| crystal | symmetry | theory | remark | calculated absorption onset energy minus bandgap [eV] | direct absorption onset at α = 10 μm⁻¹ [eV] | direct optical absorption coefficient α at λ = 589 nm [per μm] | photovoltaic efficiency limit of a 0.5 μm film from direct optical transitions [%] |
|---|---|---|---|---|---|---|---|
| Ag₅Ba₂DyS₆ | C2/m, no. 12 | r2SCAN shifted to the HSE06 gap | 4f levels left out | 0.26 | 3.25 | 0.00 | 10.3 |
| CrS₄SnTl | Pm, no. 6 | r2SCAN+rVV10 shifted to the HSE06 gap | - | 1.04 | 2.60 | 0.018 | 8.0 |
| EuHgS₄Sn | Ama2, no. 40 | r2SCAN+rVV10 shifted to the HSE06 gap | - | 0.06 | 1.76 | 16 | 28.7 |
| CsN₂Pa | R-3m, no. 166 | r2SCAN shifted to the HSE06 gap | - | 0.41 | 3.53 | 0.00 | 7.7 |
| Bi₂Br₉Cs₂K | P-3m1, no. 164 | r2SCAN shifted to the HSE06 gap+SOC | - | 0.18 | 2.61 | 0.00 | 12.5 |
| BiNaPb₂Se₄ | P2/m, no. 10 | r2SCAN+rVV10 shifted to the HSE06 gap | - | 0.50 | 1.48 | 46 | 10.2 |
| NbO₄V | Cmm2, no. 35 | r2SCAN+U shifted to the HSE06 gap | - | 0.76 | 2.75 | 0.00 | 6.3 |
| Fr2AgBi | Cmcm | r2SCAN+rVV10 shifted to the HSE06 gap | - | 0.64 | 1.89 | 27 | 15.7 |
| GeNa₃Np₃S₈ | R-3m, no. 166 | r2SCAN shifted to the HSE06 gap | - | 0.18 | 1.09 | 7.3 | 22.9 |
| LaTe₃Y | Pnma, no. 62 | r2SCAN+rVV10 shifted to the HSE06 gap | - | 0.54 | 2.09 | 10 | 12.3 |
| Ag3MoCl7 | Cm | r2SCAN+U+rVV10 shifted to the HSE06 gap | - | 0.06 | 1.52 | 15 | 30.8 |
| Br₆Li₂NaV | R3, no. 146 | r2SCAN+U+rVV10 shifted to the HSE06 gap | - | 0.09 | 4.30 | 0.00 | 9.3 |
| AsCaRb | P4/nmm, no. 129 | r2SCAN+rVV10 shifted to the HSE06 gap | - | 0.31 | 2.78 | 0.00 | 12.0 |
| Bi₂Li₃Se₆Tm | C2/m, no. 12 | r2SCAN shifted to the HSE06 gap | 4f levels left out | 0.52 | 2.85 | 0.00 | 7.3 |
| FO₇Sb₃ | Cmmm, no. 65 | r2SCAN shifted to the HSE06 gap | - | 0.75 | 4.76 | 3.3 | 12.9 |
| B₃₆CCa₃Si₉ | R3m, no. 160 | r2SCAN shifted to the HSE06 gap | - | 0.60 | 3.53 | 0.00 | 4.0 |
| AsAu₂InSe₄ | P1, no. 1 | r2SCAN+rVV10 shifted to the HSE06 gap | - | 0.20 | 1.98 | 20 | 25.9 |
| Er₃K₄NdSe₈ | R-3m, no. 166 | r2SCAN+rVV10 shifted to the HSE06 gap | 4f levels left out | 0.71 | 3.55 | 0.00 | 2.6 |
| AlInS₂Se | Cmc2₁, no. 36 | r2SCAN+rVV10 shifted to the HSE06 gap | - | 0.24 | 3.33 | 0.00 | 7.0 |
| Bi₂Pb₃S₄Se₂ | R-3m, no. 166 | r2SCAN shifted to the HSE06 gap+SOC | - | 0.23 | 1.28 | 38 | 6.2 |
| Rb3NpSe4 | P2/c | r2SCAN+rVV10 shifted to the HSE06 gap | - | 0.08 | 1.13 | 12 | 28.6 |
| AgCdF₆Rb₂ | I4/mmm, no. 139 | r2SCAN shifted to the HSE06 gap | - | 0.19 | 2.53 | 0.00 | 11.7 |
| BiFe₂O₉Si₂ | P1, no. 1 | r2SCAN+U+rVV10 shifted to the HSE06 gap | - | 0.15 | 3.15 | 0.00 | 15.0 |
| BiRbS₂ | R-3m, no. 166 | r2SCAN shifted to the HSE06 gap+SOC | - | 0.45 | 2.26 | 3.2 | 17.2 |